N12 gives Ag3Co3Ni2 (space group Cmmm, #65) (remark: doubtful: the cell and its end members may not have kept one structure) an E_mix (ref. Ni5Ag3 and Co5Ag3, both Cmmm) of 22.26 meV/atom.